Simulation summary

Within r²SCAN, an O atom (bonded to 1 In, 1 Ga and 1 Zn; 2.33 Å from the defect) at interstitial H (charge -1; as a hydroxyl; nearest metals Zn at 2.4 Å, Zn at 2.4 Å, Ga at 2.7 Å, In at 3.0 Å and Zn at 3.4 Å) in low-density amorphous InGaZnO4 (5.24 g/cm³) (remark: such values missed their lab check; a learned potential made the glass; metals trap two of the electrons, and in HSE06 such forms are almost never as stable as charge +1; includes a lasting rearrangement of the glass) is found to have a quadrupole coupling C_Q of ¹⁷O of -4.29 MHz and a field-gradient asymmetry η of 0.81.